Calculated properties

Crystal & Symmetry & System & Method & Remark & Maximum zone-center phonon frequency (no LO-TO splitting) [1/cm] \\
\hline
CdSiS$_3$ & R$\bar{3}$ & with the lattice vectors of ZnSiS$_3$ & r2SCAN+D3(BJ) & without LO-TO splitting & 488 \\
calcium dioxide & Cmcm & - & DFT-HSE06 & without LO-TO splitting & 946 \\
HfWTi2C4 & R3m & on the lattice of TaWTi2C4 & DFT-r2SCAN & without LO-TO splitting & 754 \\
ordered NbGa$_{0.5}$Al$_{1.5}$ & R$\bar{3}$m & at a pressure of 6 GPa & DFT-r2SCAN & without LO-TO splitting & 572 \\
LaRu$_2$Si$_2$N & I4/mmm & uniaxially strained by +3% along [110], zero transverse strain & DFT-PBEsol & without LO-TO splitting & 942 \\
Cd$_4$ZnS$_3$Te$_2$ & R3m & - & DFT-r2SCAN & without LO-TO splitting & 317 \\
Ta2MoSe4Te2 & P3m1 & -2.4% uniaxial strain along [11-20] & rVV10 & without LO-TO splitting & 272 \\
A15 Mo$_3$Sn & - & -1.6% biaxial strain parallel to (110) & PET-MAD-S 1.6 (machine-learned potential) & without LO-TO splitting & 251 \\
Zn$_4$Al & C2/m & - & PET-MAD-S 1.6 (machine-learned potential) & without LO-TO splitting & 238 \\
HfTaNi4Si4 & Cmmm & at 5 GPa & DFT-PBEsol & without LO-TO splitting & 568 \\
Sb2Se2Te & R3m & - & SevenNet-l3i5+D3(BJ) (machine-learned potential) & without LO-TO splitting & 192 \\
BaWS$_4$ & I4$_1$/amd & - & DFT-PBEsol & without LO-TO splitting & 489 \\
SrMgPdGe$_2$ & I$\bar{4}$m2 & applied [100]–[001] shear of +3% & PET-OMat-S (machine-learned potential) & without LO-TO splitting & 271 \\
LaPtSb & P63mc & - & MACE-MPA-0 (machine-learned potential) & without LO-TO splitting & 159 \\
GeClBr & C2/m & at a pressure of 4 GPa & r2SCAN+rVV10 & without LO-TO splitting & 255 \\
TiSnPtS$_6$ & R3 & - & rVV10 & without LO-TO splitting & 318 \\
HfNb$_2$N & P4/nmm & +3% biaxial strain in (001), no Poisson relaxation & PET-MAD-S 1.6 (machine-learned potential) & without LO-TO splitting & 534 \\
TiGa2Al & I-4m2 & - & DFT-HSE06 & without LO-TO splitting & 302 \\
SrLi$_2$GeS$_2$Se$_2$ & C2 & +1% biaxial strain parallel to (001) & DFT-r2SCAN & without LO-TO splitting & 382 \\
MgCd2ZnSe4 & P3m1 & - & DFT-PBEsol & without LO-TO splitting & 296 \\
ordered CdCl$_{1.5}$Br$_{0.5}$ & Pmm2 & - & PET-OMat-S+D3(BJ) (machine-learned potential) & without LO-TO splitting & 236 \\
Ti$_5$Pd & Cmmm & - & MACE-MPA-0 (machine-learned potential) & without LO-TO splitting & 212 \\
YbPdAu4 & F-43m & - & DFT-PBEsol & without LO-TO splitting & 243 \\
ordered MgS$_{0.2}$Se$_{0.8}$ & I4/mmm & - & SevenNet-l3i5 (machine-learned potential) & without LO-TO splitting & 285 \\